Calculated properties

amorphous In-Ga-O with In:Ga = 1:2, O atom (bonded to 3 Ga; 3.66 Å from the defect) (the higher in coupling of 2 such) at interstitial H (charge -1; as a hydroxyl; nearest metals Ga at 2.4 Å, Ga at 2.4 Å, Ga at 2.5 Å, Ga at 2.7 Å and In at 2.9 Å) by r2SCAN (remark: such values missed their lab check; a learned potential made the glass; metals trap two of the electrons, and in HSE06 such forms are almost never as stable as charge +1; includes a lasting rearrangement of the glass) -> ¹⁷O NMR quadrupolar coupling parameter C_Q 5.72 MHz, EFG asymmetry parameter η 0.07